DFT results

An I-for-Br substitution in NaCaClBr2 (space group Cmcm) (1 in 12) was studied in HSE06+SOC, where its calculated largest energy gap near the Fermi level equals 4.968 eV and its calculated E_gap (HOMO-LUMO) equals 4.968 eV.
Ga4SnSb2Se (space group I-42m) was studied in HSEsol, where its calculated largest energy gap near the Fermi level equals 0.802 eV and its calculated E_gap (HOMO-LUMO) equals 0.802 eV.
Within DD-RSH-CAM, a neutral H vacancy (site 3 of 3) in CaB2H8 (space group P42/m) (44-atom cell) (remark: doubtful) is found to have a calculated largest energy gap near the Fermi level of 3.915 eV.
A Sc-for-Hf substitution (site 2 of 2) in ordered Sr0.75Ca0.25HfO3 (space group Pm) (1 in 8) was studied in r²SCANh, where its calculated largest energy gap near the Fermi level equals 5.336 eV, its calculated E_gap (HOMO-LUMO) equals 0.000 eV, its total spin magnetic moment of the cell equals 1 Bohr magnetons and its largest atomic spin magnetic moment equals 0.158 Bohr magnetons.